| compound | symmetry | system | measured | theory | result |
|---|---|---|---|---|---|
| GaTe | - | sheet, on the lattice of GaSe | - | GGA-PBEsol | computed VBM–CBM gap 0.7 eV |
| Ta3Ti2WN6 | P3, trigonal | (0001) biaxial strain, ε = -1.2% | - | LDA | cell volume per atom 10 Å³ per atom |
| GeSi3 | P3m1 | +3% biaxial strain in the (0001) plane | - | GGA-PBE | unit-cell edge length a 4.020 Å; c lattice constant 6.395 Å; D_calc 2.911 g/cm3; mean nearest-neighbor separation 2.417 Å; minimum first-shell distance around Ge 2.453 Å; maximum distance from Ge to its first-shell neighbors 2.458 Å |
| Mn2As | P4/nmm | - | ordered moment = 3.7 μB (Cu2Sb (C38) type, for Mn, 298 K, A site, neutron diffraction) | GGA-PBEsol | N(E) within ~0.2 eV of EF 0.622 states/eV per atom; spin polarisation near the Fermi level -25.66 %; largest local magnetic moment (spin contribution) 2.825 μ_B |